Computed values

According to r2SCAN on r2SCAN+rVV10 geometries, a free-standing (100) film of 6 cation layers cut from antipolar orthorhombic (Pbca) ZrO2 (indexed on a 10.1 × 5.3 × 5.1 Å cell, with 1 × (O added as a peroxide) on each face per 27 Å² cell) (remark: not checked against measurements) has a surface formation energy (mean of both faces, relative to the crystal and free O2 at 0 K) of 1.94 J/m2, an E − E$_{ref}$ (ref.: bulk monoclinic P21/c with isolated O$_{2}$ at 0 K) of 580.2 meV per cation, a bulk energy of the parent phase with respect to monoclinic P21/c bulk of 39.8 meV per cation, an adsorption energy per O atom as peroxide, relative to the bare film and O$_{2}$ (negative if favorable) of 0.105 eV and an absolute vacuum-level difference between the two surfaces of 0.00 eV. At the r2SCAN+rVV10 level, a free-standing (110) film of 16 cation layers cut from polar orthorhombic (Pca21) HfO2 (polar axis c, bare) (remark: not checked against measurements) shows a surface formation energy (mean of both faces) of 2.08 J/m2, an energy with respect to the bulk monoclinic (P21/c) phase of 340.3 meV per cation, a bulk energy of the parent phase with respect to monoclinic P21/c bulk of 44.8 meV per cation and an absolute vacuum-level difference between the two surfaces of 0.01 eV. At the r2SCAN on r2SCAN+rVV10 geometries level, an isolated slab with 6 metal-atom layers built from bulk P21/c Hf$_{0.5}$Zr$_{0.5}$O$_{2}$ in the (001) orientation (alternating Hf/Zr layers, coverage of 1 HCl per 27 Å² surface cell on each side) (remark: not checked against measurements) shows a surface formation energy (mean of both faces, relative to the crystal and free HCl at 0 K) of 0.47 J/m2, an E − E$_{ref}$ (ref.: bulk monoclinic P21/c with isolated HCl at 0 K) of 131.6 meV per cation, a bulk energy of the parent phase with respect to monoclinic P21/c bulk of 0.3 meV per cation and a binding energy per adsorbed HCl relative to the pristine film (negative for favorable binding) of -1.985 eV.